Simulation summary

crystal	case	method	remark	common logarithm of the fraction of sites occupied by the intact molecule at equilibrium at 250 °C, disregarding reactions
bare (0001) face of ruthenium	methoxo(methyl)bis(methylcyclopentadienyl)hafnium adsorbed on a full inhibitor layer of aniline (bound by aniline → C6H6N* + ½ H2; 1.9 per nm²), less one molecule per cell,, 1.57 nm² cell, gas at 10 Pa	transition-state theory on r2SCAN+rVV10	not checked against measurements; with estimated vibrations	0.0